Computed values

[r2SCAN meta-GGA] AcOF in F-43m, (110) surface: ionization energy = 4.34 eV
[r2SCAN meta-GGA] BaLaScZrO6 in Pc: density = 6.00 g/cm³, energy above competing phases = 33 meV/atom, cohesive energy = 6.95 eV/atom